compound, symmetry, case, functional, result, measured
KLa2Zn3Sn3, P-6m2, -, r²SCAN, net magnetization 0.00 μB per atom, -
LiErS2, R-3m, -, r²SCAN+rVV10, crystal density 5.04 g cm⁻³; formation energy with respect to competing phases -73 meV per atom, -
Cs3CrO4F, I4/mcm, -, GGA-PBE, net magnetization 0.00 μB per atom, -
Tl2MnTeO6, P-31c, -, r²SCAN+rVV10, volume 16.2 Å3/atom, -
post-aragonite calcium carbonate, -, -, r²SCAN+rVV10, crystal density 3.23 g cm⁻³; formation energy with respect to competing phases 131 meV per atom; atomization energy per atom 6.05 eV/atom, "CaCO3 (R-3c): cohesive energy = 2849.3 kJ/mol, or 5.9062 eV per atom (298 K, enthalpy of atomisation at 298.15 K); CaCO3 (hexagonal): density = 2.71 g/cm³ (single crystal)"
BiSI (bismuth sulfoiodide), Pnma, -, GGA-PBE, net magnetization 0.00 μB per atom, -
UPdSn, P63mc, -, r²SCAN, net magnetization 0.00 μB per atom, -
Cs2BeCrBr6, P21/m, -, r²SCAN+rVV10, crystal density 3.96 g cm⁻³; formation energy with respect to competing phases 25 meV per atom; atomization energy per atom 3.31 eV/atom, -
LuCoGaH2, P-6m2, -, r²SCAN+rVV10, highest magnetic moment on any atom 0.21 μ_B; saturation magnetisation μ_0M_s 0.05 T; absolute value of the spin polarization at EF 1 %; FM stabilisation energy against the most favourable competing order 10 meV per magnetic atom, -
Sb4Si3S12, P-43m, -, r²SCAN, crystal density 1.81 g cm⁻³; atomization energy per atom 3.47 eV/atom, -
CsAlSiO4, C2/m, -, r²SCAN+rVV10, G 40 GPa; elastic modulus 98 GPa, -
Ni3MnO4, I4/mmm, "double counting: following, kelvin: 600", PBEsol+DMFT at 600 K, relative DMFT spectral weight of the magnetic ions at the poorer gap edge (taken as 0 for no gap or a gap set by a wide band) 0.0 %, -